DFT results

HfO2 (space group Pca21), Si on Hf's site next to Sr on Hf's site, charge -2, C1 symmetry | HSE06 at r2SCAN's lattice | average Si–O bond length over 4 bonds to the defect Si 1.673 angstrom
zinc oxide, substitutional silicon on the zinc site next to substitutional copper on the zinc site, C1 geometry, q = +2 | DFT-r2SCAN | average Si–O bond length over 4 bonds to the defect Si 1.661 angstrom | total spin moment m_spin 1 μB
cubic yttrium oxide (space group Ia3̄), substitutional silicon on the yttrium site next to substitutional calcium on the yttrium site, C1 geometry, q = +1 | PBEsol at r2SCAN's lattice | average Si–O bond length over 4 bonds to the defect Si 1.694 angstrom
bixbyite indium oxide, substitutional titanium on the indium site next to substitutional silicon on the indium site, C1 geometry, q = +2 | PBEsol at r2SCAN's lattice | average Si–O bond length over 4 bonds to the defect Si 1.710 angstrom